{"formula": "Er2SiO4S", "sg": "#64", "xc": "r2SCAN", "highest phonon frequency [cm-1]": 1044, "highest longitudinal phonon frequency at gamma [cm-1]": 1034, "mean phonon frequency [cm-1]": 381, "Debye temperature of the mean phonon frequency [K]": 730, "widest phonon gap [cm-1]": 285, "zero point energy [meV/atom]": 70.8}
{"formula": "MgPd2Sb", "sg": "Fm-3m", "xc": "PBEsol with spin–orbit coupling", "resistivity rise at 300 K [% per K]": 0.34, "resistivity at 77 K [μΩ cm]": 6.4, "resistivity of 8nm wire along best of three axes at 300 K [μΩ cm]": 44, "current weighted mean free path at 300 K [nm]": 4.8, "Drude lifetime at 300 K [fs]": 5.5, "electronic thermal conductivity by Wiedemann Franz at 300 K [W/(m K)]": 26}
{"formula": "SmVO4", "sg": "I41/amd", "case": "holes", "xc": "r²SCAN with spin–orbit coupling", "highest power factor over relaxation time (300 K) [×10¹⁰ W/(m K² s)]": 24, "highest power factor over relaxation time (600 K) [×10¹⁰ W/(m K² s)]": 48, "highest power factor over relaxation time (900 K) [×10¹⁰ W/(m K² s)]": 58}
{"formula": "MgAlF5·2H2O", "sg": "#74", "xc": "r2SCAN", "vibrational free energy (50 K) [meV/atom]": 143, "vibrational free energy (100 K) [meV/atom]": 142, "vibrational free energy (200 K) [meV/atom]": 135, "vibrational free energy (298 K) [meV/atom]": 122, "vibrational free energy (600 K) [meV/atom]": 52, "vibrational free energy (1000 K) [meV/atom]": -88}
{"formula": "BaVO3Cl", "sg": "#62", "xc": "r2SCAN", "vibrational free energy (50 K) [meV/atom]": 59, "vibrational free energy (100 K) [meV/atom]": 56, "vibrational free energy (200 K) [meV/atom]": 42, "vibrational free energy (298 K) [meV/atom]": 20, "vibrational free energy (600 K) [meV/atom]": -85, "vibrational free energy (1000 K) [meV/atom]": -280}
{"formula": "Sc5Bi4Se", "sg": "#139", "xc": "PBEsol with spin–orbit coupling", "phonon energy below which half of the resistivity at 77 K lies [meV]": 8.7}
{"formula": "Ba2FeInO5", "sg": "#36", "case": "T = 300 K", "xc": "r²SCAN+U", "frequency below which heat is carried (50%) [cm-1]": 45, "frequency below which heat is carried (90%) [cm-1]": 154}
{"formula": "GaAlS3", "sg": "#36", "case": "T = 300 K", "xc": "r²SCAN+rVV10", "median free path (heat carriers) [nm]": 64, "median speed (heat carriers) [km/s]": 3.1, "median lifetime (heat carriers) [ps]": 15}